DFT results

We ran DFT (r2SCAN) on Nb4SnGeC2 in P-6m2 and found that its field gradient Vzz (C) is 0.03 ×10²¹ V/m².

We ran DFT (r2SCAN) on Sc3Pd12Zn in P4/mmm, tetragonal and found that its field gradient Vzz (Zn) is 0.01 ×10²¹ V/m².

When Tl2TeI8 in C2/m, monoclinic is calculated with r²SCAN+rVV10, the field gradient Vzz (Tl) is -16.6 ×10²¹ V/m², the field gradient's asymmetry (Tl) is 0.16, the field gradient Vzz (Te) is 1.15 ×10²¹ V/m² and the field gradient's asymmetry (Te) is 0.42.

We ran DFT (r2SCAN) on VNi5Zn4 in P4/mmm, tetragonal and found that its field gradient Vzz (V) is 1.52 ×10²¹ V/m², its field gradient's asymmetry (V) is 0.00, its quadrupole coupling size (V) is 1.92 MHz and its highest NQR line (V) is 0.411 MHz.

When Ba2SrPd2 in P4/mbm, tetragonal is calculated with DFT (r2SCAN), the field gradient Vzz (Ba) is 7.53 ×10²¹ V/m², the field gradient's asymmetry (Ba) is 0.77, the quadrupole coupling size (Ba) is 43.0 MHz, the highest NQR line (Ba) is 23.5 MHz, the field gradient Vzz (Sr) is 3.22 ×10²¹ V/m² and the field gradient's asymmetry (Sr) is 0.00.

When RbLuFeO3 in Cmcm, orthorhombic is calculated with r²SCAN+U, the field gradient Vzz (Rb) is 5.49 ×10²¹ V/m², the field gradient's asymmetry (Rb) is 0.06, the quadrupole coupling size (Rb) is 17.7 MHz, the highest NQR line (Rb) is 8.86 MHz, the field gradient Vzz (Lu) is -20.2 ×10²¹ V/m² and the field gradient's asymmetry (Lu) is 0.62.

We ran DFT (r2SCAN) on V8W in I4/mmm, tetragonal and found that its field gradient Vzz (W) is -3.27 ×10²¹ V/m² and its field gradient's asymmetry (W) is 0.63.

We ran DFT (r2SCAN) on YZr5Zn6 in Immm and found that its field gradient Vzz (Y) is 0.82 ×10²¹ V/m² and its field gradient's asymmetry (Y) is 0.89.

When Pd2HfGa in P63/mmc, hexagonal is calculated with DFT (r2SCAN), the field gradient Vzz (Pd) is -5.42 ×10²¹ V/m², the field gradient's asymmetry (Pd) is 0.00, the quadrupole coupling size (Pd) is 86.5 MHz, the highest NQR line (Pd) is 25.9 MHz, the field gradient Vzz (Hf) is -15.0 ×10²¹ V/m² and the field gradient's asymmetry (Hf) is 0.00.

We ran DFT (r2SCAN) on Ca2Rh4PdSb3 in P-4m2, tetragonal and found that its field gradient Vzz (Ca) is 1.30 ×10²¹ V/m², its field gradient's asymmetry (Ca) is 0.56, its quadrupole coupling size (Ca) is 1.28 MHz, its highest NQR line (Ca) is 0.266 MHz, its field gradient Vzz (Pd) is -1.54 ×10²¹ V/m² and its field gradient's asymmetry (Pd) is 0.00.

We ran r²SCAN+U on LaCuNb2O7Br in P4/mmm, tetragonal and found that its field gradient Vzz (Br) is -29.2 ×10²¹ V/m², its field gradient's asymmetry (Br) is 0.04, its quadrupole coupling size (Br) is 218 MHz and its highest NQR line (Br) is 109 MHz.

We ran r²SCAN+rVV10 on alpha-mercury(I) molybdate and found that its field gradient Vzz (Mo) is -9.00 ×10²¹ V/m², its field gradient's asymmetry (Mo) is 0.70, its quadrupole coupling size (Mo) is 4.79 MHz and its highest NQR line (Mo) is 1.33 MHz.

We ran DFT (r2SCAN) on nitrate of potash phase IV and found that its field gradient Vzz (K) is 1.17 ×10²¹ V/m², its field gradient's asymmetry (K) is 0.06, its quadrupole coupling size (K) is 1.71 MHz, its highest NQR line (K) is 0.854 MHz, its field gradient Vzz (N) is -0.23 ×10²¹ V/m² and its field gradient's asymmetry (N) is 0.60.

We ran DFT (r2SCAN) on Y10CoAl3 in P63/mmc, hexagonal and found that its field gradient Vzz (Co) is 6.80 ×10²¹ V/m², its field gradient's asymmetry (Co) is 0.00, its quadrupole coupling size (Co) is 69.0 MHz, its highest NQR line (Co) is 14.8 MHz, its field gradient Vzz (Al) is -1.37 ×10²¹ V/m² and its field gradient's asymmetry (Al) is 0.90.

When Ti2PdZn5 in I4/mmm, tetragonal is calculated with DFT (r2SCAN), the field gradient Vzz (Ti) is 1.29 ×10²¹ V/m², the field gradient's asymmetry (Ti) is 0.00, the quadrupole coupling size (Ti) is 7.72 MHz, the highest NQR line (Ti) is 1.66 MHz, the field gradient Vzz (Pd) is -2.33 ×10²¹ V/m² and the field gradient's asymmetry (Pd) is 0.00.

When BiCuPdS3 in P212121, orthorhombic is calculated with DFT (r2SCAN), the field gradient Vzz (Bi) is -35.5 ×10²¹ V/m², the field gradient's asymmetry (Bi) is 0.53, the quadrupole coupling size (Bi) is 362 MHz, the highest NQR line (Bi) is 58.9 MHz, the field gradient Vzz (Cu) is 1.99 ×10²¹ V/m² and the field gradient's asymmetry (Cu) is 0.35.